DFT (PBE) predicts that the (110) facet of copper (No. 225) (d_slab = 7.5 Å) has a surface energy of 1.93 J/m2. In the lab, Cu (Fm-3m) shows a mean surface energy of 1.72 J/m² (polycrystal).

DFT (PBEsol) predicts that the (100) facet of LaCu2Si2 (No. 139) (d_slab = 6.2 Å) has a calculated band gap of 0.00 eV. When bulk LaCu2Si2 (ThCr2Si2 type, I4/mmm) is measured, the band gap is 0 eV (a metal, no gap).

DFT (PBEsol) predicts that the (0001) facet of hexagonal lanthana (d_slab = 18.1 Å) has a mean distance to the nearest neighbour of 2.416 Å, a distance between the film's outermost nuclei of 16.26 Å and a shortest distance between two atoms of 2.337 Å.

DFT (PBE) predicts that the (11-20) facet of HgZnSe2 (No. 156) (d_slab = 4.1 Å) has an electron affinity of 3.46 eV.

r2SCAN meta-GGA gives a neutral Ti antisite on the Mo site (TiMo) (next to 6 Si) in ZrTi3Mo4Si8 (No. 5) (periodic cell with 32 atoms) a density of states within about 0.4 eV of the Fermi level of 0.584 states/eV per atom.

PBE+D3(BJ) gives ZrSnTe4 (No. 10) a lattice constant a of 6.366 Å, a lattice constant b of 3.913 Å and a lattice constant c of 7.349 Å.

HSE06@PBE gives the (100) facet of Zn4Se2TeS (No. 121) (d_slab = 5.7 Å) an electron affinity of 3.34 eV.

SevenNet-0+D3(BJ) (machine-learned potential) gives a sheet of LaBiO2I2 (P4mm) (3 layers) a cleavage energy of 0.33 J/m2.